Simulation summary

Task: estimate the PET-OMat-S (machine-learned potential) result for TiTa2W3 in P-3m1.
Answer: G_Hill 57.39 GPa, E_Hill 158.3 GPa, elastic constant C11 293.4 GPa, elastic constant C12 182.9 GPa, elastic constant C13 180.0 GPa and elastic constant C33 296.0 GPa

Task: estimate the MACE-MPA-0 (machine-learned potential) result for V4WRu in P4/mmm.
Answer: G_Hill 97.43 GPa, E_Hill 260.5 GPa, elastic constant C11 417.9 GPa, elastic constant C12 181.8 GPa, elastic constant C13 191.0 GPa and elastic constant C33 434.0 GPa

Task: estimate the PET-OMAD-S (machine-learned potential) result for GaAlS2Se in Cm.
Answer: G_Hill 18.19 GPa, E_Hill 45.58 GPa, ν_H 0.253, v_L (polycrystal) 3.934 km/s, shear sound speed (polycrystalline) 2.264 km/s and Debye temperature from elastic wave velocities 265.4 K

Q: What does PET-OMat-S (machine-learned potential) give for Mg3Rh2PdIn3 in P-62m?
A: The G_Hill is 31.81 GPa, the E_Hill is 85.09 GPa, the elastic constant C11 is 144.2 GPa, the elastic constant C12 is 74.57 GPa, the elastic constant C13 is 69.62 GPa and the elastic constant C33 is 94.09 GPa.

Task: estimate the PET-OMAD-S (machine-learned potential) result for YZr3N4 in Pm-3m.
Answer: G_Hill 147.0 GPa, E_Hill 362.7 GPa, elastic constant C11 495.7 GPa, elastic constant C12 92.34 GPa, elastic constant C44 118.8 GPa and ν_H 0.234

Q: What does r2SCAN give for InGa4P2Sb3 in I-4m2?
A: The G_Hill is 36.31 GPa, the E_Hill is 90.97 GPa, the elastic constant C11 is 118.8 GPa, the elastic constant C12 is 21.81 GPa and the elastic constant C13 is 43.56 GPa.

Q: What does PBEsol give for K2SCl6 in C2/m?
A: The G_Hill is 8.38 GPa, the E_Hill is 21.34 GPa, the ν_H is 0.273, the v_L (polycrystal) is 3.358 km/s and the shear sound speed (polycrystalline) is 1.875 km/s.

Q: What does PET-OMAD-S (machine-learned potential) give for TiV2WN4 in P3m1?
A: The G_Hill is 221.4 GPa, the E_Hill is 535.6 GPa, the elastic constant C11 is 593.0 GPa, the elastic constant C12 is 143.8 GPa, the elastic constant C13 is 147.2 GPa and the elastic constant C33 is 714.3 GPa.